DFT results

[one-shot HSE06 on r2SCAN+rVV10 orbitals and geometries] free-standing (010) slab of polar orthorhombic (Pca21) ZrO2 with 4 cation layers, polar axis ∥ c, uncapped, with in-plane lattice relaxation, areas quoted as cut (remark: not checked against measurements; the k-mesh can miss a band edge): E_vac − E_VBM averaged over both surfaces = 8.22 eV, average electron affinity (EA) of the top and bottom surfaces = 3.02 eV, calculated band-gap energy (counting any surface states) = 5.2 eV
[HSE06 on r2SCAN+rVV10 geometries] free-standing (011) slab of polar orthorhombic (Pca21) HfO2 with 8 cation layers, c as polar axis, positive polar surface functionalized with NH2⁻ and negative one with H⁺, areal density 1 per 37 Å² each (remark: not checked against measurements; sensitive to the arrangement of H; the k-mesh can miss a band edge): IP of the P+ surface = 6.50 eV, IE of the P⁻ face = 5.38 eV, electron affinity (positive polarization face) = 2.43 eV, Eea (negatively polarised face) = 1.31 eV, calculated band-gap energy (counting any surface states) = 4.1 eV
[r2SCAN+rVV10] a free-standing (110) film of 8 cation layers cut from polar orthorhombic (Pca21) Hf0.5Zr0.5O2, polar axis c, Hf and Zr in alternate planes, with 2 × (O replaced by 2 F) on each face per 37 Å² cell (remark: not checked against measurements; the k-mesh can miss a band edge): E_vac − E_VBM averaged over both surfaces = 9.69 eV, average electron affinity (EA) of the top and bottom surfaces = 4.97 eV, calculated band-gap energy (counting any surface states) = 4.7 eV